Calculated properties

1. Mg3Pt2Sn4 (C2/m): DFT-PBEsol formation energy per atom -0.4 eV atom⁻¹
2. Sr3CuRuO6 (C2/c): DFT-r2SCAN (remark: doubtful: it includes the strain energy of another functional's geometry) formation energy per atom -2.2 eV atom⁻¹
3. Sc2Rh4Cu2B (I4/mmm): DFT-HSE06 (remark: doubtful: it includes the strain energy of another functional's geometry) formation energy per atom -0.9 eV atom⁻¹
4. BaNbP2 (R-3m): PET-OMAD-S (machine-learned potential) formation energy per atom -0.8 eV atom⁻¹
5. AgCNO (Pnnm): DFT-PBEsol formation energy per atom -0.1 eV atom⁻¹
6. GdNb2Al4 (I4/mmm): DFT-r2SCAN formation energy per atom -0.5 eV atom⁻¹
7. AgBC4As4 (P-43m): DFT-PBEsol formation energy per atom 1.4 eV atom⁻¹
8. Ta2Nb4As3P3 (Cm): DFT-r2SCAN formation energy per atom -0.9 eV atom⁻¹